First-principles data

neutral Fe atom interacting with a neutral Ru atom in vacuum, lowest electronic state found, head-on collision, by centre-of-mass energy | scalar-relativistic Hartree-Fock (remark: not checked against measurements) | minimum internuclear distance at a collision energy of 3000 eV 0.4216 Å